Computed values

r2SCAN+rVV10 run on Sr₄Mg₃Ga₅ (space group P6₃/mmc, No. 194) finished: net magnetic moment = 0.00 μB/atom
r2SCAN run on ZnAl₁₀O₁₆ (112̄0) surface (space group R3m, No. 160) finished: surface energy = 1.88 J/m2